Task: estimate the r2SCAN-D4//PBE0-D3(BJ) result for the gas-phase reaction P(OtBu)3 + H2O → P(OH)(OtBu)2 + tBuOH (remark: not checked against measurements).
Answer: ΔrH(298 K) -2.7 kJ mol⁻¹

Q: What does PBE0-D3(BJ) give for the gas-phase reaction Ir(cod)Cp → Ir(cyclo[CH2CH2CHCHCH2CHCHCH])Cp + H (cod: 1,5-cyclooctadiene) (remark: not checked against measurements)?
A: The heat of reaction, ΔH, at 298 K is 367.8 kJ mol⁻¹ and the reaction entropy at 298 K and 1 bar is 128 J/(mol K).

Task: estimate the PW6B95-D3(BJ)//ωB97X-D3(BJ) result for the bimolecular gas-phase addition step H2O + CrO2Cl2 → CrO(OH)2Cl2 (remark: not checked against measurements).
Answer: reaction enthalpy ΔHr (298 K) 83.5 kJ mol⁻¹